First-principles data

With DFT-PBEsol, we obtain for trinickel silicide (I4/mmm, no. 139) a DOS near EF (about ±0.4 eV) of 0.935 states/eV per atom.

Calculations on lead(II) telluride (Cmcm, no. 63) with optB88-vdW yield a computed ε(lowest unoccupied) − ε(highest occupied) of 0.055 eV.

Calculations on SrSi7P10 (P1) with DD-r2SCANH yield a computed largest Eg near the Fermi energy of 1.439 eV and a computed ε(lowest unoccupied) − ε(highest occupied) of 1.439 eV.

With DFT-HSE06, we obtain for an In dopant on a Cd site in AsCdSbSn (R3m, no. 160) (1 in 7) a DOS near EF (about ±0.4 eV) of 0.125 states/eV per atom.